Computed values

## HfTiPtSe₆ (P3m1, trigonal)
DFT-r2SCAN results
remark: doubtful: it includes the strain energy of another functional's geometry
enthalpy of formation: -1.08 eV per atom

## Tl₃VSe₄ (I-43m, cubic)
DFT (LDA) results
theoretical smallest valence-to-conduction band gap at the same k-point: 1.476 eV

## MgZn5O6 (P3m1)
revPBE+D3(BJ) results
enthalpy of formation: -1.56 eV per atom

## NbReSSe₃ (P3m1, trigonal)
LAK results
electronic density of states near the Fermi level (within about 0.2 eV): 0.718 states/eV per atom

## NaCl-type indium arsenide, -0.8% equibiaxial strain in (111)
GFN1-xTB (tight binding) results
E_strain: -0.252 meV atom⁻¹
average in-plane stress (tensile positive): 0.194 GPa

## PtNi3GeSi3 (Pm), +1% biaxial strain in the (010) plane
PET-OMat-S (machine-learned potential) results
mean atomic volume: 13.4 Å3/atom

## iron palladium (P6₃/mmc, hexagonal)
MACE-MPA-0 (machine-learned potential) results
Hill shear modulus: 62.66 GPa
E_VRH: 166.8 GPa
C11: 253.0 GPa
C12: 142.6 GPa
C13: 93.56 GPa
C33: 316.2 GPa

## CdZn₄O₅ (Imm2, orthorhombic)
MACE-MPA-0 (machine-learned potential) results
enthalpy of formation: -1.47 eV per atom

## Sn2Pt2S7Se (Cm)
rSCAN results
harmonic mean of the directional hole effective masses: 0.754 mₑ

## zinc diselenide (P-3m1, trigonal)
r2SCAN+D3(BJ) results
remark: doubtful: it includes the strain energy of another functional's geometry
enthalpy of formation: -0.14 eV per atom

## manganese selenide (P6₃/mmc, hexagonal), [0001] axis strained uniaxially by +1%
DFT-PBE results
max. atomic spin moment ms: 3.945 μ_B
E_strain: 0.435 meV atom⁻¹
σ (uniaxial, tension positive): 0.913 GPa

## W₂Fe₂₁C₆ (Fm-3m, cubic)
DFT-PBE results
magnetization M: 1.19 Bohr magnetons per atom

## GaAl₂N₃ (C222, orthorhombic), +3% biaxial strain in (100), no Poisson relaxation
DFT (LDA) results
me*: 0.25 mₑ

## Ba3RhNbO7 (I4mm), +2.4% biaxial strain in the (100) plane
DFT-PBEsol results
theoretical band gap: 0.00 eV

## K2AgRuF6 (Fm-3m)
SCAN results
magnetization M: 0.10 Bohr magnetons per atom

## hafnium silicate (F-43m, cubic)
MACE-MPA-0 (machine-learned potential) results
aggregate compressional wave velocity VP: 6.467 km/s
polycrystalline transverse sound velocity: 2.527 km/s
Debye characteristic temperature from elastic data: 298.2 K